First-principles data

| formula | space group | system | theory | remark | E_f [eV] |
|---|---|---|---|---|---|
| HfZr4Se10 | C2/m | neutral Se vacancy (site 1 of 5), 30-atom cell, from the pure elements | optB88-vdW | doubtful: it includes the strain energy of another functional's geometry | 3.2 |
| Nb1 Sn1 Y1 | P4/nmm | neutral Nb_Y, 24-atom cell, from the pure elements | r2SCAN meta-GGA | - | 1.8 |